Calculated properties

RPBE//rev-vdW-DF2 run on dissociation of adsorbed N2 into 2 N adatoms on Ru(0001) with NH preadsorbed at 9.8 nm⁻², supercell area of 1.02 nm² (remark: not checked against measurements; the layer rearranges into a higher form than its reference, and a lower one may exist) finished: reaction energy for separately adsorbed reactants and products = 0.88 eV
optB88-vdW//rev-vdW-DF2 run on the reaction Ti(N(CH3)2)2* → Ti(N(CH3)2)* + N(CH3)2* on Si-terminated TiSi(210) (axes b < c < a) (remark: this method puts whole depositions too far uphill) finished: reaction energy for separately adsorbed reactants and products = 1.01 eV
RPBE//rev-vdW-DF2 run on reaction Ir(CH3C(O)CHC(CH2)O)(acac)* → Ir(acac)* + CH3C(O)CHC(CH2)O* on Al/Ir-terminated IrAl(110), acac: acetylacetonate (remark: this method puts whole depositions too far uphill) finished: reaction energy for separately adsorbed reactants and products = 0.27 eV
RPBE//rev-vdW-DF2 run on elementary step *SiH2Cl → *SiH2 + *Cl on tetragonal-phase MoSi2(110) with mixed Mo/Si termination (remark: not checked against measurements) finished: reaction energy for separately adsorbed reactants and products = -0.38 eV
r²SCAN+rVV10//rev-vdW-DF2 run on the reaction MoBr4* + SiH3* → MoBr3* + SiH3Br* on Si-terminated Mo3Si(110) (remark: this method puts whole depositions too far uphill) finished: reaction energy for separately adsorbed reactants and products = -0.51 eV
RPBE//rev-vdW-DF2 run on ring cleavage of surface-bound cyclo[C(C)CCHCHCH] to give the open-chain species CCHCHCHCC* on Ir(211) (remark: not checked against measurements) finished: reaction energy for separately adsorbed reactants and products = 0.21 eV
r²SCAN+rVV10 run on wurtzite CoO(0001) with 5.7 bridging OH per nm² (a model of native cobalt oxide), reaction [C6H6N]* + Hf(NMe2)4 → NMe2* + [C6H6N]Hf(NMe2)3 (Hf(NMe2)4 = tetrakis(dimethylamido)hafnium) at a full inhibitor layer of aniline (bound by aniline + OH* → C6H6N* + H2O; 3.6 per nm²), less one molecule per cell,, surface cell area 1.40 nm² (remark: not checked against measurements; in the adsorbed product the ligand only bridges to the surface) finished: reaction energy from the separated reactants to the adsorbed products = -1.15 eV
rev-vdW-DF2 run on reaction Cu(hfac)(cod)* + O* → Cu(CF3C(O)CC(CF3)O)(cod)* + OH* on Cu(111), cod: 1,5-cyclooctadiene, hfac: hexafluoroacetylacetonate (remark: this method puts whole depositions too far uphill) finished: reaction energy for separately adsorbed reactants and products = -0.25 eV
r²SCAN+rVV10//rev-vdW-DF2 run on CH4* decomposition into CH3* and H* on molybdenum (110) precovered with 5.3 CH3 nm⁻², supercell area of 1.12 nm² (remark: not checked against measurements) finished: reaction energy for separately adsorbed reactants and products = -0.05 eV
rev-vdW-DF2 run on elementary step CH2* + * → CH* + H* on Rh(211) (remark: not checked against measurements) finished: reaction energy for separately adsorbed reactants and products = -0.55 eV
RPBE//rev-vdW-DF2 run on the reaction CH3CH(CH)NC(CH3)N* + O* → CH3CH(C)NC(CH3)N* + OH* on Co(0001) (remark: not checked against measurements) finished: reaction energy for separately adsorbed reactants and products = -0.16 eV
optB88-vdW//r²SCAN+rVV10 run on clean (100)-oriented TiN surface, reaction [C6H5N]H* + TiCl4 → [C6H5N]TiCl3* + HCl at a full inhibitor layer of aniline (bound by aniline → C6H6N* + ½ H2; 4.5 per nm²), less one molecule per cell,, surface cell area 1.78 nm² (remark: not checked against measurements) finished: reaction energy to the fully separated products, referenced to the separated reactants = -1.04 eV
r²SCAN+rVV10 run on bare W(110), reaction Mo(CO)6 → Mo(CO)5* + CO* at a full inhibitor layer of benzotriazole (bound by benzotriazole → C6H5N3*; 2.0 per nm²), 1.48 nm² cell (remark: not checked against measurements) finished: reaction energy from the separated reactants to the adsorbed products = -1.92 eV
rev-vdW-DF2//r²SCAN+rVV10 run on amorphous Si3N4 with 4.3 NH2 and 4.3 NH per nm², reaction N-H* + HfCl4 → N-HfCl3* + HCl at a full inhibitor layer of 1,2-ethanedithiol (bound by ethanedithiol + NH2* → C2H5S2* + NH3; 3.4 per nm²), less one molecule per cell,, 1.16 nm² cell (remark: not checked against measurements; its edge-sharing tetrahedra may be unusually reactive; one patch of a glass that a learned potential made; other bonds change too; the reference layer relaxed to a lower form; the slab has a lower form) finished: reaction energy from the separated reactants to the adsorbed products = 0.23 eV, reaction energy to the fully separated products, referenced to the separated reactants = 0.36 eV
r²SCAN+rVV10//rev-vdW-DF2 run on reaction TaNCl* → TaN* + Cl* on N-terminated ε-TaN(10-11) (remark: this method puts whole depositions too far uphill) finished: reaction energy for separately adsorbed reactants and products = 0.17 eV
rev-vdW-DF2 run on reaction SiN(C(CH3)(NCH(CH3)2))(CH(CH3)2)* → iPr-amd* + Si* on Co/Si-terminated CoSi(100), iPr-amd: N,N'-diisopropylacetamidinate (remark: not checked against measurements) finished: reaction energy for separately adsorbed reactants and products = -0.47 eV
optB88-vdW//r²SCAN+rVV10 run on amorphous HfO2 with 6.7 OH per 100 Å² of surface, reaction O-H* + PCl3 → O-PCl2* + HCl, surface cell area 1.19 nm² (remark: not checked against measurements; one patch of a glass that a learned potential made; other bonds change too) finished: reaction energy to the fully separated products, referenced to the separated reactants = -0.34 eV
HSE06-D3(BJ)//r²SCAN+rVV10 run on amorphous SiO2 with 4.1 OH per 100 Å² of surface, reaction O-H* + RuO4 → O-RuO3(OH)* at a full inhibitor layer of butanoic acid (bound by nPrCOOH + OH* → C4H7O2* + H2O; 3.4 per nm²), less one molecule per cell,, surface cell area 1.45 nm² (remark: not checked against measurements; its electronic state is in doubt; one patch of a glass that a learned potential made; the slab has a lower form) finished: reaction energy from the separated reactants to the adsorbed products = 0.74 eV
r²SCAN+rVV10//rev-vdW-DF2 run on surface reaction Al(C2H5)3Cl* + Cu* → Al(C2H5)2Cl* + Cu(C2H5)* on the Al-terminated (001) surface of θ-CuAl2 (remark: this method puts whole depositions too far uphill; the surface itself rearranges) finished: reaction energy for separately adsorbed reactants and products = -0.34 eV
rev-vdW-DF2 run on SiHCH2CHCH2* fragmentation step giving CH2CHCH2* + SiH* on a NiSi(111) slab with an Ni/Si mixed termination (remark: not checked against measurements; the surface itself rearranges) finished: reaction energy for separately adsorbed reactants and products = -0.82 eV
RPBE//r²SCAN+rVV10 run on clean 2×1-reconstructed Si(001) surface containing rebonded SB steps, reaction SiCl2(g) → SiCl2* (addition to dangling bonds; the Si atom bridges the two sites) at two neighbouring rebonded atoms at a step's foot (bare Si and bare Si), 4.73 nm² supercell (remark: not checked against measurements; a structure isn't fully relaxed; its electronic state is in doubt; the steps were kept buckled, though a level form with spins is lower in some methods) finished: reaction energy from separated reactants to product = -2.15 eV
r²SCAN+rVV10 run on amorphous TiO2 with 4.1 OH per 100 Å² of surface, reaction [C4H9S]* + HfCl4 → Cl* + [C4H9S]HfCl3 at a full inhibitor layer of butanethiol (bound by BuSH + OH* → C4H9S* + H2O; 2.7 per nm²), surface cell area 1.46 nm² (remark: not checked against measurements; one patch of a glass that a learned potential made) finished: reaction energy to the fully separated products, referenced to the separated reactants = 0.50 eV
rev-vdW-DF2 run on H* + TaBr2* → HBr* + TaBr* on Si-terminated TaSi2(10-12) (remark: this method puts whole depositions too far uphill) finished: reaction energy for separately adsorbed reactants and products = 1.46 eV
RPBE//rev-vdW-DF2 run on dissociative splitting of N2(ads) to 2 N(ads) over Si-terminated NiSi2 (111) (remark: not checked against measurements) finished: reaction energy for separately adsorbed reactants and products = 1.70 eV
PBE0-D3(BJ) on r²SCAN+rVV10 geometries run on Si4O5N2 (amorphous), reaction Si-O + HF → Si-F + H-O of one molecule with one Si-O bond, one bond chosen for a low TS, 1.64 Å long, coordination 3 O + 1 N at the attacked Si and 2 Si at the leaving O, angle at that O 94° (remark: the same calculation in r2SCAN+rVV10 missed its lab check on reaction energies; a learned potential made the glass) finished: net reaction energy E_rxn (reference: molecule in vacuum and empty glass matrix, negative values favorable) = -1.05 eV
RPBE//rev-vdW-DF2 run on reaction of adsorbed Al(CH3)2ClI with adsorbed TiI3 to give adsorbed Ti(CH3)I3 and adsorbed Al(CH3)ClI on Al-terminated γ-TiAl(110) (remark: this method puts whole depositions too far uphill) finished: reaction energy for separately adsorbed reactants and products = -0.06 eV
RPBE//rev-vdW-DF2 run on step Al(N(CH3)3)* → Al* + N(CH3)3* on the (111) face of Al3Sc, Al/Sc-terminated (remark: this method puts whole depositions too far uphill) finished: reaction energy for separately adsorbed reactants and products = 0.20 eV
r²SCAN+rVV10 run on Ge(100) 2×1 with both atoms of every dimer bearing one Cl, etch step (*Ge)GeCl3 → *GeCl + GeCl2(g) (GeCl2 leaving; once the site has reacted with 2 Cl2), 1.28 nm² supercell (remark: not checked against measurements; includes the strain of a crowded layer) finished: reaction energy to the adsorbed products, before desorption = -0.02 eV
optB88-vdW//rev-vdW-DF2 run on H* + RuCl4* → HCl* + RuCl3* on Al-terminated RuAl(100) (remark: this method puts whole depositions too far uphill; a bond is so stretched that an adsorbate may be little more than its pieces) finished: reaction energy for separately adsorbed reactants and products = 1.69 eV
optB88-vdW//rev-vdW-DF2 run on reaction Al(CH3)3F* + RhF5* → Al(CH3)2F* + Rh(CH3)F5* on the Al/Rh-terminated RhAl(110) surface (remark: this method puts whole depositions too far uphill) finished: reaction energy for separately adsorbed reactants and products = 0.58 eV
rev-vdW-DF2 run on the reaction MoONCl2* → MoONCl* + Cl* on Mo/N-terminated β-Mo2N(001) (remark: this method puts whole depositions too far uphill) finished: reaction energy for separately adsorbed reactants and products = 0.00 eV
RPBE//rev-vdW-DF2 run on Cl* + H2O* → OH* + HCl* on Al-terminated Al3Ti(110) (remark: not checked against measurements) finished: reaction energy for separately adsorbed reactants and products = 0.39 eV